Computed values

Compound	Space group	System	Method	Remark	Result
orthorhombic CsGaOS	No. 25	constrained to the CsInOS lattice	DFT-PBE	doubtful	electronic DOS in a window of about ±0.2 eV centered on the Fermi energy 0.080 states/eV per atom
monoclinic TaW<sub>2</sub>Mo<sub>3</sub>	No. 6	-	DFT-PBEsol	-	electronic DOS in a window of about ±0.2 eV centered on the Fermi energy 0.451 states/eV per atom
hexagonal MoFeSn	No. 194	(0001) plane strained biaxially by -2%	SCAN	-	electronic DOS in a window of about ±0.2 eV centered on the Fermi energy 0.488 states/eV per atom; max. atomic spin moment m<sub>s</sub> 2.585 μB
trigonal CoAuCu<sub>2</sub>Sn<sub>4</sub>	No. 156	P = 1.5 GPa	DFT-PBE	-	electronic DOS in a window of about ±0.2 eV centered on the Fermi energy 0.426 states/eV per atom
monoclinic IrNi<sub>3</sub>Ge<sub>2</sub>Si<sub>2</sub>	No. 6	(001) plane strained biaxially by +3%	DFT (LDA)	-	electronic DOS in a window of about ±0.2 eV centered on the Fermi energy 0.305 states/eV per atom; E(ε) − E(0) 18.66 meV/atom; average in-plane normal stress (+ tensile, − compressive) 7.294 GPa
tetragonal CrTiHfN<sub>3</sub>	No. 107	under +6.75% shear between [110] and [001]	RPBE	-	electronic DOS in a window of about ±0.2 eV centered on the Fermi energy 0.358 states/eV per atom; spin polarization near the Fermi level -6.46 %; max. atomic spin moment m<sub>s</sub> 2.307 μB
hexagonal RuMoCN	No. 187	P = 2 GPa	DFT-PBE	-	electronic DOS in a window of about ±0.2 eV centered on the Fermi energy 0.684 states/eV per atom
rhombohedral Sb<sub>5</sub>Sn	No. 155	constrained to the Au<sub>5</sub>Sn lattice	DFT-r2SCAN	-	electronic DOS in a window of about ±0.2 eV centered on the Fermi energy 0.445 states/eV per atom